| formula | space group | theory | remark | ω_max(Γ) [cm-1] |
|---|---|---|---|---|
| cubic Li2CuP | Fm-3m | vdW-DF-cx | without LO-TO splitting | 445 |